PBEsol gives vacancy-compensated, anion-doped Pca2₁ Hf0.5Zr0.5O2 with C on 1.56% of anion sites and 1.56% of O sites empty (zero external stress, single Hf16Zr16CO62 SQS cell, concerted ferroelectric switching by O migration across the cation layers via Pbcm) (remark: not checked against measurements) a switching barrier of 172.9 meV per formula unit, an energy of the reversed state relative to the start, with the dopants left in place of -3.1 meV per formula unit and a spontaneous polarization (half the charge switched along c) of 73.7 μC/cm².